Task: estimate the r2SCAN+rVV10 result for the reaction Si-C + H2 → Si-H + H-C of one molecule with one Si-C bond in amorphous SiOC (9 at.% C, no H, modeled as Si₄₂C₁₀O₆₄) (at one 1.98 Å bond picked for a low transition state and for a low product, with the attacked Si bonded to 3 O and 1 C, and the leaving C to 4 Si at angles of 108°, 108° and 120° to the bond) (remark: this method missed its lab check on reaction energies; the glass is a bond-switching model).
Answer: ΔE_rxn (vs. free molecule + empty glass, negative = favourable) -1.30 eV